Rh2Si2Se (P21/c) by r2SCAN+rVV10 -> D$_{calc}$ 6.68 g cm⁻³, E$_{hull}$ (compound itself excluded from the hull) 229 meV atom⁻¹, cohesion energy 5.32 eV/atom, density of states at the Fermi energy 0.25 per eV per atom
Mn$_6$CoIr (I4/mmm) by DFT-r2SCAN -> D$_{calc}$ 8.95 g cm⁻³, E$_{hull}$ (compound itself excluded from the hull) 51 meV atom⁻¹, cohesion energy 4.12 eV/atom, density of states at the Fermi energy 0.46 per eV per atom
TaPt$_2$B (P$\bar{1}$) by DFT-r2SCAN -> D$_{calc}$ 18.20 g cm⁻³, E$_{hull}$ (compound itself excluded from the hull) 118 meV atom⁻¹, cohesion energy 6.98 eV/atom, density of states at the Fermi energy 0.41 per eV per atom
LiBa$_2$Al(BF$_4$)$_2$F$_6$ (R3) by DFT-r2SCAN -> D$_{calc}$ 3.75 g cm⁻³, E$_{hull}$ (compound itself excluded from the hull) 8 meV atom⁻¹, cohesion energy 5.36 eV/atom
triclinic MoPdAg2 (P-1, triclinic) by DFT-r2SCAN -> D$_{calc}$ 10.75 g cm⁻³, E$_{hull}$ (compound itself excluded from the hull) 35 meV atom⁻¹, cohesion energy 3.89 eV/atom, density of states at the Fermi energy 0.39 per eV per atom
TiIr$_2$O$_7$ (C2/c) by r2SCAN+rVV10 -> D$_{calc}$ 8.64 g cm⁻³, E$_{hull}$ (compound itself excluded from the hull) 66 meV atom⁻¹, cohesion energy 5.55 eV/atom, density of states at the Fermi energy 0.21 per eV per atom
Al$_2$O$_3$ (Pbcn) by DFT-r2SCAN -> D$_{calc}$ 4.07 g cm⁻³, E$_{hull}$ (compound itself excluded from the hull) 101 meV atom⁻¹, cohesion energy 6.35 eV/atom [observed: Al2O3 (R-3c): density 3.98 g/cm³ (ceramic, sintered); Al2O3 (phase not stated): cohesive energy 6.386 eV per atom (heats of formation)]
Fr2HgO2 (R-3m) by DFT-r2SCAN -> D$_{calc}$ 6.14 g cm⁻³, E$_{hull}$ (compound itself excluded from the hull) 49 meV atom⁻¹
SrO$_2$ (Immm) by DFT-r2SCAN -> D$_{calc}$ 4.36 g cm⁻³, E$_{hull}$ (compound itself excluded from the hull) 23 meV atom⁻¹, cohesion energy 4.57 eV/atom [observed: SrO2 (I4/mmm): density 4.78 g/cm³]
BiMoO$_3$ (P2$_1$/c) by r2SCAN+rVV10 -> D$_{calc}$ 8.22 g cm⁻³, E$_{hull}$ (compound itself excluded from the hull) 197 meV atom⁻¹, cohesion energy 5.00 eV/atom, density of states at the Fermi energy 0.18 per eV per atom
Fr$_5$BiH$_2$ (Cmmm) by r2SCAN+rVV10 -> D$_{calc}$ 6.29 g cm⁻³, E$_{hull}$ (compound itself excluded from the hull) 0 meV atom⁻¹
NiHf$_2$GeTe$_5$ (P$\bar{3}$m1) by r2SCAN+rVV10 -> D$_{calc}$ 7.74 g cm⁻³, density of states at the Fermi energy 0.30 per eV per atom
NiZnAsBr (P-3m1) by r2SCAN+rVV10 -> D$_{calc}$ 6.31 g cm⁻³, E$_{hull}$ (compound itself excluded from the hull) 72 meV atom⁻¹, cohesion energy 3.27 eV/atom, density of states at the Fermi energy 0.29 per eV per atom
GaSiO$_2$ (P1) by DFT-r2SCAN -> D$_{calc}$ 3.46 g cm⁻³, E$_{hull}$ (compound itself excluded from the hull) 58 meV atom⁻¹, cohesion energy 5.51 eV/atom, density of states at the Fermi energy 0.07 per eV per atom
Cu4Bi2O (P-1) by r2SCAN+rVV10 -> D$_{calc}$ 9.45 g cm⁻³, E$_{hull}$ (compound itself excluded from the hull) 79 meV atom⁻¹, cohesion energy 3.74 eV/atom, density of states at the Fermi energy 0.26 per eV per atom
ScAlP (P4/nmm) by r2SCAN+rVV10 -> D$_{calc}$ 3.18 g cm⁻³, E$_{hull}$ (compound itself excluded from the hull) 37 meV atom⁻¹, cohesion energy 4.94 eV/atom, density of states at the Fermi energy 0.20 per eV per atom
NaAuHfO$_3$ (Imma) by DFT-r2SCAN -> D$_{calc}$ 6.85 g cm⁻³, E$_{hull}$ (compound itself excluded from the hull) 164 meV atom⁻¹, cohesion energy 5.48 eV/atom
ScGe$_3$N$_5$ (P6$_3$/m) by DFT-r2SCAN -> D$_{calc}$ 4.63 g cm⁻³, E$_{hull}$ (compound itself excluded from the hull) 54 meV atom⁻¹, cohesion energy 4.96 eV/atom
Cu$_8$Cr$_4$Ge$_7$O$_{24}$ (P$\bar{3}$m1) by r2SCAN+U -> D$_{calc}$ 6.00 g cm⁻³, E$_{hull}$ (compound itself excluded from the hull) 95 meV atom⁻¹
Ti$_{10}$In$_9$Ge$_{10}$ (P2$_1$) by DFT-r2SCAN -> D$_{calc}$ 6.42 g cm⁻³, cohesion energy 4.13 eV/atom, density of states at the Fermi energy 0.38 per eV per atom
SrBi$_2$NiSe$_5$ (P$\bar{1}$) by DFT-r2SCAN -> D$_{calc}$ 6.03 g cm⁻³, E$_{hull}$ (compound itself excluded from the hull) 44 meV atom⁻¹, cohesion energy 3.43 eV/atom, density of states at the Fermi energy 0.16 per eV per atom
SbO$_2$F (C2/c) by DFT-r2SCAN -> D$_{calc}$ 5.70 g cm⁻³, E$_{hull}$ (compound itself excluded from the hull) 40 meV atom⁻¹, cohesion energy 3.96 eV/atom
Rb2LiSc3S6 (R-3m) by r2SCAN+rVV10 -> D$_{calc}$ 3.19 g cm⁻³, E$_{hull}$ (compound itself excluded from the hull) 20 meV atom⁻¹, cohesion energy 4.86 eV/atom
wurtzite MgS (P63mc) by r2SCAN+rVV10 -> D$_{calc}$ 2.08 g cm⁻³, cohesion energy 4.10 eV/atom [observed: MgS (Fm-3m): density 2.68 g/cm³ (pycnometry), cohesive energy 185 kcal/mol (six-coordinate structure)]